Computed values

1. CsLuS2 (space group R-3m), (11-20) surface, 6.0 Å film: DFT (PBEsol) (remark: doubtful: it includes the strain energy of another functional's geometry) surface formation energy 0.71 J m-2
2. Cu4Al3 (space group C2/m): DFT (PBEsol) cell parameter a 8.481 Å, unit-cell edge length b 2.742 Å, cell parameter along the c axis 7.768 Å, volumetric mass density 6.174 g/cm³, mean nearest-neighbor separation 2.534 Å, conventional unit cell angle β 93.58 °; vs measured: Cu4Al3 (ζ): density = 5.6 g/cm³